DFT results

CuAu5Si in #123 by r2SCAN => mean Bader atomic volume of copper 11.9 Å3, mean Bader atomic volume of gold 19.2 Å3, mean Bader atomic volume of silicon 10.4 Å3